{"compound": "a regular Si-Ge bond near the interface of SiO2 on Ge(001)", "system": "0.2 Å into the amorphous SiO2 from interface 2, total charge 0, reaction: Si-Ge + HF → Si-F + H-Ge", "method": "r2SCAN+rVV10", "remark": "one path at one site in one model; an end point may not be fully relaxed; not checked against measurements", "barrier height for the reverse reaction [eV]": 1.76}
{"compound": "reaction IrCp(CO)2* → Ir(cyclo[CCHCHCHCH])(CO)2* + H* on Ir(211) precovered with 5.5 H per nm²", "system": "simulation cell of 1.82 nm² in the surface plane", "method": "r2SCAN+rVV10//rev-vdW-DF2", "remark": "the same calculation in rev-vdW-DF2 missed its lab check on clean surfaces' barriers", "transition-state energy relative to the gas-phase reactant [eV]": -3.52, "change in apparent activation energy relative to the clean surface, both measured from the gas phase [eV]": 1.30}
{"compound": "cubic lanthanum(III) oxide", "space_group": "No. 206", "system": "potassium interstitial (K_i)", "method": "r2SCAN", "Bader charge on K for defect charge state q = +1 [e]": 0.75}
{"compound": "h-boron nitride", "system": "copper interstitial (Cu_i), chemical potentials referenced to the elemental phases", "method": "r2SCAN+rVV10 with HSE06 band edges", "remark": "a lower state may be missing; not checked against measurements", "defect formation energy E^f for a mid-gap Fermi level [eV]": 3.23, "stable charge state q at midgap EF [e]": 1}